Computed values

* Mg2Zn2Ga in Immm, #71: DFT (r2SCAN) interband contribution to ε2 at 3 eV 13, interband contribution to ε2 at 5 eV 2.4
* MgAu4Zn3 in P4/mmm: DFT (r2SCAN) interband contribution to ε2 at 3 eV 5.8, interband contribution to ε2 at 5 eV 3.1
* Sc4PdCu3 in P4/mmm, #123: DFT (r2SCAN) interband contribution to ε2 at 3 eV 6.9, interband contribution to ε2 at 5 eV 9.7
* Ta6CrRh in I4/mmm: DFT (r2SCAN) interband contribution to ε2 at 0.5 eV 85, interband contribution to ε2 at 0.75 eV 54, interband contribution to ε2 at 1 eV 51, interband contribution to ε2 at 1.25 eV 44, interband contribution to ε2 at 1.5 eV 34, interband contribution to ε2 at 2 eV 23
* CaLa2ZrAs4 in P2/m, #10: r²SCAN+rVV10 interband contribution to ε2 at 3 eV 9.5, interband contribution to ε2 at 5 eV 8.1
* YPd4Ge12 in Im-3, #204: DFT (r2SCAN) interband contribution to ε2 at 0.5 eV 98, interband contribution to ε2 at 0.75 eV 70, interband contribution to ε2 at 1 eV 55, interband contribution to ε2 at 1.25 eV 36, interband contribution to ε2 at 1.5 eV 28, interband contribution to ε2 at 2 eV 24
* Ni3Au2Sn2 in R-3m, #166: DFT (r2SCAN) interband contribution to ε2 at 3 eV 13, interband contribution to ε2 at 5 eV 9.5
* Ni2AlSi in P63/mmc, #194: DFT (r2SCAN) interband contribution to ε2 at 3 eV 11, interband contribution to ε2 at 5 eV 9.6
* MgZn2Al in Cmcm, #63: DFT (r2SCAN) interband contribution to ε2 at 0.5 eV 30, interband contribution to ε2 at 0.75 eV 55, interband contribution to ε2 at 1 eV 59, interband contribution to ε2 at 1.25 eV 71, interband contribution to ε2 at 1.5 eV 55, interband contribution to ε2 at 2 eV 42
* Zr3AuO in Cmcm, #63: DFT (r2SCAN) interband contribution to ε2 at 0.5 eV 44, interband contribution to ε2 at 0.75 eV 29, interband contribution to ε2 at 1 eV 25, interband contribution to ε2 at 1.25 eV 27, interband contribution to ε2 at 1.5 eV 29, interband contribution to ε2 at 2 eV 24
* Rh2Ga in P63/mmc, #194: DFT (r2SCAN) interband contribution to ε2 at 0.5 eV 55, interband contribution to ε2 at 0.75 eV 44, interband contribution to ε2 at 1 eV 42, interband contribution to ε2 at 1.25 eV 39, interband contribution to ε2 at 1.5 eV 28, interband contribution to ε2 at 2 eV 30
* Pd6InGe in P4/mmm, #123: DFT (r2SCAN) interband contribution to ε2 at 0.5 eV 36, interband contribution to ε2 at 0.75 eV 38, interband contribution to ε2 at 1 eV 28, interband contribution to ε2 at 1.25 eV 35, interband contribution to ε2 at 1.5 eV 42, interband contribution to ε2 at 2 eV 37
* Fe4CoPtSi2 in P-4m2, #115: DFT (r2SCAN) interband contribution to ε2 at 3 eV 11, interband contribution to ε2 at 5 eV 9.0
* CaScNi2Ga in Imm2, #44: DFT (r2SCAN) interband contribution to ε2 at 3 eV 11, interband contribution to ε2 at 5 eV 5.3
* Th2Co in C2/m, #12: DFT (r2SCAN) interband contribution to ε2 at 0.5 eV 140, interband contribution to ε2 at 0.75 eV 85, interband contribution to ε2 at 1 eV 53, interband contribution to ε2 at 1.25 eV 45, interband contribution to ε2 at 1.5 eV 39, interband contribution to ε2 at 2 eV 30
* Sc3InAl2 in P4/mmm, #123: DFT (r2SCAN) interband contribution to ε2 at 0.5 eV 50, interband contribution to ε2 at 0.75 eV 35, interband contribution to ε2 at 1 eV 27, interband contribution to ε2 at 1.25 eV 18, interband contribution to ε2 at 1.5 eV 20, interband contribution to ε2 at 2 eV 16
* Mg4Zn5 in I4/mmm: DFT (r2SCAN) interband contribution to ε2 at 0.5 eV 143, interband contribution to ε2 at 0.75 eV 95, interband contribution to ε2 at 1 eV 61, interband contribution to ε2 at 1.25 eV 34, interband contribution to ε2 at 1.5 eV 25, interband contribution to ε2 at 2 eV 19
* Rh2HfSn in I4/mmm: DFT (r2SCAN) interband contribution to ε2 at 3 eV 16, interband contribution to ε2 at 5 eV 16
* Zr4PdCu3 in Cm, #8: DFT (r2SCAN) interband contribution to ε2 at 3 eV 13, interband contribution to ε2 at 5 eV 7.0
* CaAgAuSn in F-43m, #216: DFT (r2SCAN) interband contribution to ε2 at 0.5 eV 46, interband contribution to ε2 at 0.75 eV 28, interband contribution to ε2 at 1 eV 21, interband contribution to ε2 at 1.25 eV 21, interband contribution to ε2 at 1.5 eV 40, interband contribution to ε2 at 2 eV 15
* Sr3Ni2As4 in C2/m, #12: DFT (r2SCAN) interband contribution to ε2 at 3 eV 7.7, interband contribution to ε2 at 5 eV 6.8
* SrPd4Te2 in P42/mnm: DFT (r2SCAN) interband contribution to ε2 at 3 eV 8.4, interband contribution to ε2 at 5 eV 5.8
* Mg5PtAu6 in Immm, #71: DFT (r2SCAN) interband contribution to ε2 at 3 eV 6.4, interband contribution to ε2 at 5 eV 4.0
* Sc8N5 in R-3m, #166: DFT (r2SCAN) interband contribution to ε2 at 0.5 eV 15, interband contribution to ε2 at 0.75 eV 20, interband contribution to ε2 at 1 eV 21, interband contribution to ε2 at 1.25 eV 19, interband contribution to ε2 at 1.5 eV 15, interband contribution to ε2 at 2 eV 6.2
* WNi12Ge3 in P4/mmm, #123: DFT (r2SCAN) interband contribution to ε2 at 0.5 eV 45, interband contribution to ε2 at 0.75 eV 48, interband contribution to ε2 at 1 eV 51, interband contribution to ε2 at 1.25 eV 59, interband contribution to ε2 at 1.5 eV 52, interband contribution to ε2 at 2 eV 28
* Sc5Cu4Au in P4/mmm, #123: DFT (r2SCAN) interband contribution to ε2 at 3 eV 7.9, interband contribution to ε2 at 5 eV 8.5
* Ca2Ir2InSn3 in Cm, #8: DFT (r2SCAN) interband contribution to ε2 at 0.5 eV 34, interband contribution to ε2 at 0.75 eV 35, interband contribution to ε2 at 1 eV 20, interband contribution to ε2 at 1.25 eV 15, interband contribution to ε2 at 1.5 eV 19, interband contribution to ε2 at 2 eV 13
* SrZrIr2Al in I-4m2, #119: DFT (r2SCAN) interband contribution to ε2 at 0.5 eV 58, interband contribution to ε2 at 0.75 eV 27, interband contribution to ε2 at 1 eV 24, interband contribution to ε2 at 1.25 eV 21, interband contribution to ε2 at 1.5 eV 16, interband contribution to ε2 at 2 eV 21
* HfTiRh4Zn2 in P4/mmm, #123: DFT (r2SCAN) interband contribution to ε2 at 0.5 eV 63, interband contribution to ε2 at 0.75 eV 57, interband contribution to ε2 at 1 eV 44, interband contribution to ε2 at 1.25 eV 36, interband contribution to ε2 at 1.5 eV 29, interband contribution to ε2 at 2 eV 17
* Ba2AuBi2 in C2/m, #12: r²SCAN+rVV10 interband contribution to ε2 at 0.5 eV 6.8, interband contribution to ε2 at 0.75 eV 6.0, interband contribution to ε2 at 1 eV 9.7, interband contribution to ε2 at 1.25 eV 12, interband contribution to ε2 at 1.5 eV 13, interband contribution to ε2 at 2 eV 16
* Y3PdAg2In3 in P-62m, #189: DFT (r2SCAN) interband contribution to ε2 at 0.5 eV 25, interband contribution to ε2 at 0.75 eV 43, interband contribution to ε2 at 1 eV 28, interband contribution to ε2 at 1.25 eV 20, interband contribution to ε2 at 1.5 eV 23, interband contribution to ε2 at 2 eV 15
* Hf2Au6Zn in C2/m, #12: DFT (r2SCAN) interband contribution to ε2 at 0.5 eV 49, interband contribution to ε2 at 0.75 eV 36, interband contribution to ε2 at 1 eV 28, interband contribution to ε2 at 1.25 eV 24, interband contribution to ε2 at 1.5 eV 22, interband contribution to ε2 at 2 eV 17